Relaxed structures from a DFT study of Mn on Au's site at the 1/2⟨110⟩ edge dislocation in Au (Fm-3m)

They can include metastable forms and reference structures, such as a clean host or a free molecule. Learned potentials proposed many of the starting structures, and made any amorphous part.

The defect in the dipole's cell (Au743Mn, net moment 4.1 μB), relaxed in PBEsol with the first 502 atoms held:
744
Lattice="45.2454 0 0 0.075 28.1256 2.5003 0 0 10.0012" pbc="T T T"
Au 23.876 1.319 0.722
Au 17.816 1.442 0.676
Au 20.855 1.407 0.688
Au 36.059 7.801 0.727
Au 38.954 7.782 0.73
Au 41.85 7.791 0.73
Au 44.748 7.834 0.726
Au 2.397 7.917 0.72
Au 30.279 7.947 0.721
Au 33.164 7.853 0.723
Au 5.265 8.04 0.729
Au 27.429 8.082 0.746
Au 32.926 0.916 0.844
Au 29.917 1.037 0.81
Au 26.898 1.184 0.766
Au 8.085 8.195 0.786
Au 24.631 8.24 0.828
Au 35.927 0.839 0.863
Au 38.932 0.809 0.869
Au 41.935 0.827 0.868
Au 44.934 0.892 0.854
Au 10.857 8.327 0.906
Au 21.872 8.342 0.965
Au 19.122 8.338 1.106
Au 13.607 8.359 1.054
Au 16.362 8.323 1.15
Au 13.216 3.692 1.431
Au 16.287 3.703 1.404
Au 19.368 3.695 1.414
Au 7.133 3.493 1.539
Au 25.469 3.533 1.517
Au 10.166 3.622 1.484
Au 22.427 3.647 1.46
Au 37.453 3.122 1.637
Au 40.42 3.116 1.639
Au 1.121 3.234 1.616
Au 34.482 3.171 1.627
Au 43.388 3.154 1.634
Au 31.498 3.261 1.604
Au 4.117 3.352 1.584
Au 28.494 3.389 1.567
Au 40.397 10.148 1.553
Au 0.866 10.234 1.57
Au 34.683 10.187 1.561
Au 37.539 10.153 1.553
Au 43.256 10.17 1.56
Au 31.834 10.263 1.575
Au 29.002 10.393 1.602
Au 26.188 10.561 1.65
Au 31.97 17.425 1.588
Au 23.378 10.706 1.72
Au 29.161 17.584 1.653
Au 26.344 17.747 1.695
Au 20.657 17.926 1.733
Au 23.508 17.863 1.718
Au 17.758 10.766 1.849
Au 20.563 10.766 1.799
Au 14.734 5.961 2.128
Au 17.836 5.956 2.11
Au 38.998 19.779 2.141
Au 11.62 5.932 2.216
Au 20.948 5.943 2.174
Au 41.756 19.746 2.212
Au 36.24 19.755 2.214
Au 27.104 5.74 2.337
Au 8.536 5.837 2.303
Au 24.056 5.868 2.272
Au 38.944 5.437 2.425
Au 33.065 5.519 2.405
Au 36.009 5.46 2.419
Au 41.877 5.451 2.424
Au 44.818 5.5 2.414
Au 2.53 5.586 2.391
Au 30.101 5.614 2.378
Au 5.511 5.705 2.356
Au 36.143 12.547 2.391
Au 38.978 12.531 2.381
Au 41.815 12.536 2.389
Au 33.307 12.6 2.413
Au 44.653 12.575 2.41
Au 30.476 12.711 2.441
Au 33.491 19.775 2.359
Au 22.379 27.209 2.439
Au 19.377 27.273 2.427
Au 27.656 12.873 2.475
Au 24.837 13.035 2.514
Au 30.725 19.9 2.486
Au 28.402 26.956 2.511
Au 25.385 27.099 2.469
Au 22.01 13.134 2.558
Au 19.182 13.169 2.596
Au 27.915 20.058 2.553
Au 25.055 20.183 2.568
Au 22.166 20.265 2.566
Au 34.444 26.711 2.595
Au 37.478 26.663 2.615
Au 40.525 26.657 2.618
Au 43.558 26.692 2.604
Au 31.423 26.814 2.557
Au 25.387 1.255 3.243
Au 16.292 1.444 3.176
Au 19.338 1.43 3.18
Au 22.366 1.37 3.203
Au 34.611 7.822 3.225
Au 37.507 7.788 3.229
Au 40.402 7.783 3.231
Au 43.299 7.808 3.229
Au 0.952 7.87 3.223
Au 31.719 7.895 3.221
Au 3.836 7.973 3.221
Au 28.848 8.009 3.228
Au 6.682 8.115 3.25
Au 37.576 14.929 3.191
Au 40.396 14.923 3.191
Au 43.222 14.935 3.221
Au 34.75 14.954 3.222
Au 1.189 0.941 3.341
Au 31.423 0.972 3.329
Au 28.408 1.109 3.289
Au 26.023 8.162 3.279
Au 9.475 8.27 3.34
Au 31.921 15.035 3.265
Au 29.1 15.185 3.305
Au 26.282 15.355 3.34
Au 37.429 0.818 3.367
Au 40.434 0.812 3.369
Au 34.427 0.872 3.356
Au 43.435 0.854 3.363
Au 23.248 8.304 3.393
Au 20.619 15.545 3.396
Au 23.454 15.48 3.37
Au 26.699 22.46 3.42
Au 20.78 22.63 3.375
Au 23.728 22.563 3.391
Au 12.233 8.358 3.48
Au 20.498 8.352 3.541
Au 32.772 22.21 3.542
Au 29.707 22.328 3.465
Au 14.983 8.34 3.616
Au 17.743 8.322 3.647
Au 35.89 22.15 3.642
Au 38.996 22.143 3.688
Au 42.1 22.137 3.65
Au 14.748 3.701 3.913
Au 17.829 3.701 3.905
Au 20.9 3.68 3.934
Au 38.993 17.333 3.942
Au 26.984 3.461 4.044
Au 23.95 3.597 3.988
Au 11.689 3.666 3.956
Au 36.191 17.332 3.975
Au 41.794 17.321 3.974
Au 33.377 17.372 4.049
Au 35.969 3.141 4.133
Au 38.937 3.113 4.139
Au 41.903 3.13 4.138
Au 32.992 3.211 4.118
Au 44.876 3.189 4.128
Au 2.616 3.289 4.102
Au 29.999 3.321 4.088
Au 5.622 3.421 4.063
Au 38.968 10.148 4.053
Au 33.257 10.219 4.068
Au 36.11 10.166 4.057
Au 41.827 10.155 4.056
Au 44.685 10.196 4.064
Au 2.288 10.285 4.078
Au 30.415 10.321 4.086
Au 27.593 10.475 4.123
Au 30.565 17.499 4.123
Au 24.784 10.642 4.183
Au 27.755 17.67 4.177
Au 24.928 17.812 4.209
Au 22.084 17.901 4.227
Au 28.315 24.678 4.233
Au 25.305 24.813 4.193
Au 22.317 24.912 4.167
Au 21.971 10.748 4.261
Au 19.159 10.769 4.331
Au 34.391 24.435 4.345
Au 31.345 24.536 4.287
Au 16.359 10.767 4.351
Au 37.457 24.402 4.385
Au 40.539 24.396 4.389
Au 43.604 24.415 4.355
Au 16.286 5.958 4.608
Au 19.389 5.955 4.633
Au 22.508 5.913 4.725
Au 13.179 5.955 4.667
Au 37.617 19.772 4.662
Au 40.378 19.768 4.66
Au 7.017 5.772 4.833
Au 25.588 5.808 4.809
Au 10.07 5.893 4.764
Au 34.866 19.752 4.785
Au 37.477 5.444 4.924
Au 40.41 5.44 4.926
Au 1.049 5.539 4.904
Au 34.539 5.485 4.914
Au 43.346 5.471 4.921
Au 4.016 5.642 4.875
Au 31.586 5.562 4.893
Au 28.608 5.674 4.86
Au 37.561 12.536 4.884
Au 40.396 12.53 4.883
Au 43.234 12.549 4.899
Au 31.89 12.647 4.927
Au 34.725 12.567 4.901
Au 32.112 19.827 4.929
Au 20.878 27.247 4.931
Au 29.065 12.788 4.957
Au 26.247 12.959 4.994
Au 23.424 13.094 5.036
Au 29.327 19.981 5.028
Au 29.913 26.883 5.034
Au 26.892 27.03 4.989
Au 23.88 27.16 4.952
Au 20.595 13.158 5.079
Au 26.49 20.126 5.065
Au 23.612 20.23 5.068
Au 20.719 20.291 5.065
Au 35.959 26.681 5.108
Au 39.002 26.655 5.119
Au 42.045 26.668 5.114
Au 32.934 26.756 5.078
Au 23.876 1.319 5.722
Au 17.816 1.442 5.676
Au 20.855 1.407 5.689
Au 36.059 7.801 5.728
Au 38.954 7.782 5.73
Au 41.85 7.791 5.731
Au 44.748 7.834 5.727
Au 2.397 7.917 5.721
Au 30.279 7.947 5.722
Au 33.164 7.853 5.723
Au 5.265 8.04 5.729
Au 27.429 8.082 5.746
Au 36.164 14.937 5.704
Au 38.986 14.925 5.687
Au 41.808 14.925 5.704
Au 33.335 14.985 5.743
Au 32.926 0.916 5.845
Au 29.917 1.037 5.81
Au 26.898 1.184 5.767
Au 8.085 8.195 5.787
Au 24.631 8.24 5.829
Au 30.51 15.104 5.785
Au 27.692 15.272 5.823
Au 35.927 0.839 5.863
Au 38.932 0.809 5.869
Au 41.935 0.827 5.868
Au 44.934 0.892 5.855
Au 10.857 8.327 5.907
Au 24.869 15.425 5.856
Au 22.037 15.52 5.884
Au 28.197 22.396 5.94
Au 25.21 22.516 5.904
Au 22.252 22.601 5.881
Au 21.872 8.342 5.966
Au 31.232 22.263 5.999
Au 19.122 8.338 6.106
Au 13.607 8.359 6.054
Au 34.329 22.172 6.093
Au 16.362 8.323 6.15
Au 37.445 22.144 6.176
Au 40.547 22.138 6.18
Au 13.216 3.692 6.431
Au 16.287 3.703 6.404
Au 19.368 3.695 6.415
Au 7.133 3.493 6.54
Au 25.469 3.533 6.517
Au 10.166 3.622 6.485
Au 22.427 3.648 6.46
Au 34.785 17.342 6.51
Au 37.594 17.333 6.451
Au 40.392 17.327 6.451
Au 37.453 3.122 6.637
Au 40.42 3.116 6.64
Au 1.121 3.234 6.617
Au 34.482 3.171 6.628
Au 43.388 3.154 6.635
Au 31.498 3.261 6.605
Au 4.117 3.352 6.585
Au 28.494 3.389 6.568
Au 40.397 10.148 6.554
Au 0.866 10.234 6.57
Au 34.683 10.187 6.562
Au 37.539 10.153 6.554
Au 43.256 10.17 6.56
Au 31.834 10.263 6.576
Au 29.002 10.393 6.602
Au 26.188 10.561 6.65
Au 31.97 17.425 6.588
Au 23.378 10.706 6.721
Au 29.161 17.584 6.653
Au 26.344 17.747 6.696
Au 20.657 17.926 6.733
Au 23.508 17.863 6.719
Au 26.807 24.749 6.711
Au 20.829 24.947 6.661
Au 23.809 24.867 6.678
Au 17.758 10.766 6.85
Au 20.563 10.766 6.8
Au 32.866 24.478 6.816
Au 29.828 24.605 6.759
Au 35.921 24.412 6.869
Au 38.999 24.397 6.892
Au 42.075 24.399 6.876
Au 14.734 5.961 7.129
Au 17.836 5.956 7.11
Au 38.998 19.779 7.141
Au 11.62 5.933 7.217
Au 20.948 5.943 7.175
Au 41.756 19.746 7.212
Au 36.24 19.755 7.215
Au 27.104 5.74 7.338
Au 8.536 5.837 7.304
Au 24.056 5.868 7.272
Au 38.944 5.437 7.426
Au 33.065 5.519 7.405
Au 36.009 5.46 7.42
Au 41.877 5.451 7.425
Au 44.818 5.5 7.414
Au 2.53 5.586 7.392
Au 30.101 5.614 7.378
Au 5.511 5.705 7.356
Au 36.143 12.547 7.391
Au 38.978 12.531 7.381
Au 41.815 12.536 7.39
Au 33.307 12.6 7.414
Au 44.653 12.575 7.411
Au 30.476 12.711 7.442
Au 33.491 19.775 7.36
Au 22.379 27.209 7.44
Au 19.377 27.273 7.427
Au 27.656 12.873 7.475
Au 24.837 13.035 7.515
Au 30.725 19.9 7.486
Au 28.402 26.956 7.511
Au 25.385 27.099 7.47
Au 22.01 13.134 7.559
Au 19.182 13.169 7.597
Au 27.915 20.058 7.553
Au 25.055 20.183 7.569
Au 22.166 20.265 7.567
Au 34.444 26.711 7.596
Au 37.478 26.663 7.616
Au 40.525 26.657 7.619
Au 43.558 26.692 7.604
Au 31.423 26.814 7.557
Au 25.387 1.255 8.244
Au 16.292 1.444 8.177
Au 19.338 1.43 8.18
Au 22.366 1.37 8.203
Au 34.611 7.822 8.226
Au 37.507 7.788 8.23
Au 40.402 7.783 8.231
Au 43.299 7.808 8.229
Au 0.952 7.87 8.224
Au 31.719 7.895 8.221
Au 3.836 7.973 8.222
Au 28.848 8.009 8.229
Au 37.576 14.929 8.192
Au 40.396 14.923 8.192
Au 43.222 14.935 8.222
Au 34.75 14.954 8.223
Au 1.189 0.941 8.341
Au 31.423 0.972 8.329
Au 28.408 1.109 8.289
Au 6.682 8.115 8.25
Au 26.023 8.162 8.279
Au 9.475 8.27 8.34
Au 31.921 15.035 8.265
Au 29.1 15.185 8.305
Au 26.282 15.355 8.34
Au 37.429 0.818 8.367
Au 40.434 0.812 8.37
Au 34.427 0.872 8.356
Au 43.435 0.854 8.364
Au 23.248 8.304 8.393
Au 20.619 15.545 8.397
Au 23.454 15.48 8.37
Au 26.699 22.46 8.421
Au 20.78 22.63 8.375
Au 23.728 22.563 8.391
Au 12.233 8.358 8.481
Au 20.498 8.352 8.541
Au 32.772 22.21 8.542
Au 29.707 22.328 8.466
Au 14.983 8.34 8.616
Au 17.743 8.322 8.647
Au 35.89 22.15 8.642
Au 38.996 22.143 8.689
Au 42.1 22.137 8.651
Au 14.749 3.701 8.913
Au 17.829 3.701 8.905
Au 20.9 3.68 8.934
Au 38.993 17.333 8.942
Au 26.984 3.461 9.044
Au 23.95 3.597 8.989
Au 11.689 3.666 8.957
Au 36.191 17.332 8.975
Au 41.794 17.321 8.975
Au 35.969 3.141 9.134
Au 38.937 3.113 9.139
Au 41.903 3.13 9.139
Au 32.992 3.211 9.118
Au 44.876 3.189 9.128
Au 2.616 3.289 9.102
Au 29.999 3.321 9.088
Au 5.622 3.421 9.064
Au 38.968 10.148 9.053
Au 33.257 10.219 9.068
Au 36.11 10.166 9.057
Au 41.827 10.155 9.056
Au 44.685 10.196 9.065
Au 2.288 10.285 9.078
Au 30.415 10.321 9.087
Au 27.593 10.475 9.123
Au 33.377 17.372 9.05
Au 30.565 17.499 9.123
Au 24.784 10.642 9.183
Au 27.755 17.67 9.177
Au 24.928 17.812 9.209
Au 22.084 17.901 9.227
Au 28.315 24.678 9.234
Au 25.305 24.813 9.193
Au 22.317 24.912 9.168
Au 21.971 10.748 9.261
Au 19.159 10.769 9.332
Au 34.391 24.435 9.345
Au 31.345 24.536 9.287
Au 16.359 10.767 9.352
Au 37.457 24.402 9.386
Au 40.539 24.396 9.389
Au 43.604 24.415 9.355
Au 16.286 5.958 9.609
Au 19.389 5.955 9.633
Au 22.508 5.913 9.726
Au 13.179 5.955 9.667
Au 37.617 19.772 9.662
Au 40.378 19.768 9.66
Au 7.017 5.772 9.833
Au 25.588 5.808 9.81
Au 10.07 5.893 9.765
Au 34.866 19.752 9.786
Au 37.477 5.444 9.924
Au 40.41 5.44 9.926
Au 1.049 5.539 9.905
Au 34.539 5.485 9.914
Au 43.346 5.471 9.921
Au 4.016 5.642 9.875
Au 31.586 5.562 9.893
Au 28.608 5.674 9.86
Au 37.561 12.536 9.884
Au 40.396 12.53 9.884
Au 43.234 12.549 9.9
Au 31.89 12.647 9.928
Au 34.725 12.567 9.902
Au 32.112 19.827 9.929
Au 20.878 27.247 9.932
Au 29.065 12.788 9.958
Au 26.247 12.959 9.995
Au 23.424 13.094 10.037
Au 29.327 19.981 10.028
Au 29.913 26.883 10.034
Au 26.892 27.03 9.989
Au 23.88 27.16 9.953
Au 20.595 13.158 10.08
Au 26.49 20.126 10.065
Au 23.612 20.23 10.069
Au 20.719 20.291 10.066
Au 35.959 26.681 10.109
Au 39.002 26.655 10.119
Au 42.045 26.668 10.114
Au 32.934 26.756 10.078
Au 36.164 14.937 10.705
Au 38.986 14.925 10.688
Au 41.808 14.925 10.704
Au 33.335 14.985 10.744
Au 30.51 15.104 10.786
Au 27.692 15.272 10.824
Au 24.869 15.425 10.856
Au 22.037 15.52 10.884
Au 28.197 22.396 10.941
Au 25.21 22.516 10.904
Au 22.252 22.601 10.882
Au 31.232 22.263 10.999
Au 34.329 22.172 11.094
Au 37.445 22.144 11.176
Au 40.547 22.138 11.18
Au 34.785 17.342 11.511
Au 37.594 17.333 11.451
Au 40.392 17.327 11.451
Au 26.807 24.749 11.712
Au 20.829 24.947 11.661
Au 23.809 24.867 11.679
Au 32.866 24.478 11.817
Au 29.828 24.605 11.759
Au 35.921 24.412 11.87
Au 38.999 24.397 11.892
Au 42.075 24.399 11.877
Au 8.725 1.285 0.739
Au 11.741 1.388 0.702
Au 14.771 1.438 0.68
Au 2.691 1.002 0.824
Au 5.708 1.142 0.784
Au 3.706 10.35 1.588
Au 6.525 10.512 1.627
Au 0.771 17.393 1.59
Au 9.333 10.674 1.69
Au 3.581 17.544 1.658
Au 6.392 17.704 1.705
Au 9.228 17.87 1.702
Au 12.086 17.911 1.738
Au 14.94 17.949 1.742
Au 17.799 17.951 1.742
Au 12.147 10.767 1.769
Au 14.958 10.775 1.836
Au 2.243 12.673 2.435
Au 44.509 19.751 2.358
Au 13.37 27.259 2.433
Au 16.37 27.287 2.426
Au 5.065 12.827 2.465
Au 7.883 12.998 2.502
Au 10.706 13.122 2.543
Au 2.03 19.863 2.491
Au 7.712 20.151 2.546
Au 10.56 20.244 2.543
Au 4.351 26.917 2.527
Au 7.369 27.057 2.487
Au 10.371 27.177 2.453
Au 13.536 13.17 2.585
Au 16.36 13.176 2.607
Au 4.842 20.02 2.554
Au 13.47 20.298 2.56
Au 16.371 20.318 2.566
Au 19.269 20.307 2.565
Au 1.333 26.78 2.57
Au 10.233 1.342 3.222
Au 13.253 1.419 3.189
Au 4.198 1.07 3.305
Au 7.216 1.215 3.264
Au 0.808 15.003 3.264
Au 3.633 15.144 3.305
Au 6.45 15.313 3.342
Au 9.273 15.459 3.368
Au 12.107 15.536 3.394
Au 14.945 15.568 3.411
Au 17.782 15.568 3.413
Au 6.06 22.418 3.429
Au 9.019 22.536 3.414
Au 11.961 22.605 3.376
Au 14.906 22.652 3.37
Au 17.841 22.659 3.369
Au 3.042 22.29 3.478
Au 45.217 22.182 3.557
Au 8.648 3.562 4.013
Au 5.117 10.427 4.105
Au 44.609 17.346 4.051
Au 2.178 17.461 4.127
Au 7.929 10.598 4.156
Au 10.739 10.731 4.229
Au 4.988 17.631 4.187
Au 7.811 17.787 4.208
Au 10.652 17.889 4.223
Au 13.508 17.939 4.242
Au 19.228 17.942 4.239
Au 16.368 17.953 4.243
Au 4.439 24.636 4.246
Au 7.446 24.775 4.212
Au 10.434 24.883 4.181
Au 13.404 24.952 4.159
Au 16.373 24.983 4.156
Au 19.342 24.97 4.157
Au 13.555 10.777 4.307
Au 1.408 24.502 4.3
Au 43.133 19.734 4.783
Au 0.827 12.616 4.922
Au 3.655 12.744 4.949
Au 0.642 19.795 4.93
Au 11.871 27.226 4.941
Au 14.868 27.277 4.928
Au 17.874 27.286 4.926
Au 6.473 12.912 4.984
Au 9.293 13.064 5.025
Au 3.429 19.941 5.033
Au 2.843 26.844 5.048
Au 5.86 26.99 5.007
Au 8.871 27.127 4.967
Au 12.121 13.152 5.066
Au 14.949 13.177 5.1
Au 17.77 13.173 5.106
Au 6.261 20.09 5.074
Au 9.133 20.202 5.078
Au 12.024 20.276 5.07
Au 14.92 20.312 5.066
Au 17.821 20.316 5.065
Au 45.069 26.728 5.088
Au 8.725 1.284 5.742
Au 11.741 1.387 5.703
Au 14.77 1.436 5.681
Au 44.639 14.96 5.743
Au 2.692 1.002 5.824
Au 5.707 1.142 5.785
Au 2.222 15.065 5.785
Au 5.041 15.23 5.825
Au 7.859 15.393 5.856
Au 10.69 15.506 5.881
Au 13.526 15.559 5.905
Au 16.364 15.57 5.914
Au 19.2 15.56 5.907
Au 7.541 22.476 5.929
Au 10.496 22.571 5.9
Au 13.438 22.634 5.872
Au 19.31 22.649 5.871
Au 16.374 22.66 5.87
Au 1.516 22.229 6.014
Au 4.554 22.355 5.952
Au 43.66 22.15 6.106
Au 43.201 17.324 6.511
Au 3.706 10.349 6.588
Au 6.525 10.511 6.628
Au 0.773 17.393 6.591
Au 9.333 10.672 6.692
Au 3.583 17.544 6.66
Au 6.4 17.716 6.706
Au 9.23 17.835 6.717
Au 12.075 17.922 6.739
Au 14.938 17.949 6.744
Au 17.798 17.951 6.743
Au 5.945 24.71 6.728
Au 8.942 24.832 6.695
Au 11.92 24.926 6.669
Au 14.889 24.974 6.657
Au 17.858 24.982 6.656
Au 12.147 10.766 6.77
Au 14.959 10.773 6.836
Au 45.131 24.45 6.828
Au 2.926 24.566 6.773
Au 2.242 12.673 7.435
Au 44.508 19.75 7.359
Au 13.369 27.257 7.433
Au 16.371 27.288 7.426
Au 5.064 12.824 7.465
Au 7.882 12.999 7.503
Au 10.706 13.123 7.545
Au 2.03 19.863 7.489
Au 4.352 26.916 7.528
Au 7.369 27.058 7.488
Au 10.37 27.177 7.455
Au 13.538 13.168 7.585
Au 16.36 13.177 7.608
Au 4.839 20.02 7.569
Au 7.708 20.152 7.608
Au 10.559 20.246 7.605
Au 13.47 20.299 7.576
Au 16.371 20.317 7.564
Au 19.269 20.307 7.565
Au 1.333 26.78 7.569
Au 10.233 1.341 8.222
Au 13.252 1.418 8.189
Au 4.199 1.069 8.305
Au 7.217 1.214 8.264
Au 0.809 15.004 8.265
Au 3.633 15.144 8.306
Au 6.449 15.316 8.341
Au 9.273 15.466 8.372
Au 12.107 15.541 8.393
Au 14.944 15.569 8.412
Au 17.781 15.568 8.413
Au 6.04 22.426 8.436
Au 9.022 22.503 8.429
Au 11.977 22.617 8.38
Au 14.908 22.653 8.372
Au 17.842 22.659 8.37
Au 3.041 22.29 8.483
Au 45.217 22.182 8.556
Au 8.648 3.563 9.012
Au 5.118 10.427 9.106
Au 44.61 17.346 9.05
Au 2.18 17.462 9.129
Au 7.929 10.599 9.157
Au 10.739 10.733 9.23
Au 4.994 17.634 9.185
Au 7.824 17.813 9.225
Au 10.638 17.914 9.239
Au 13.502 17.941 9.24
Au 19.227 17.942 9.239
Au 16.367 17.953 9.245
Au 7.45 24.768 9.209
Au 10.43 24.875 9.182
Au 13.407 24.956 9.165
Au 16.375 24.984 9.156
Au 19.342 24.97 9.158
Au 13.554 10.778 9.308
Au 1.406 24.502 9.301
Au 4.435 24.64 9.253
Au 43.13 19.734 9.783
Au 0.827 12.616 9.923
Au 3.655 12.744 9.949
Au 0.639 19.795 9.929
Au 11.868 27.221 9.942
Au 14.87 27.279 9.929
Au 17.874 27.286 9.926
Au 6.474 12.915 9.984
Au 9.293 13.07 10.024
Au 3.425 19.943 10.036
Au 2.841 26.846 10.05
Au 5.863 26.986 10.008
Au 8.871 27.123 9.969
Au 12.12 13.156 10.066
Au 14.95 13.175 10.1
Au 17.771 13.174 10.107
Au 6.294 20.09 10.075
Mn 9.134 20.194 10.074
Au 11.991 20.277 10.072
Au 14.926 20.312 10.067
Au 17.824 20.316 10.065
Au 45.068 26.728 10.089
Au 44.639 14.96 10.743
Au 2.222 15.065 10.787
Au 5.041 15.229 10.823
Au 7.861 15.4 10.855
Au 10.687 15.515 10.881
Au 13.527 15.557 10.902
Au 16.364 15.57 10.915
Au 19.2 15.56 10.907
Au 7.568 22.455 10.905
Au 10.472 22.542 10.881
Au 13.432 22.633 10.876
Au 19.309 22.65 10.872
Au 16.373 22.66 10.87
Au 1.514 22.229 11.014
Au 4.561 22.356 10.956
Au 43.66 22.15 11.106
Au 43.201 17.324 11.511
Au 5.95 24.706 11.727
Au 8.944 24.828 11.692
Au 11.917 24.92 11.669
Au 14.888 24.973 11.658
Au 17.857 24.982 11.656
Au 45.131 24.45 11.829
Au 2.925 24.566 11.774
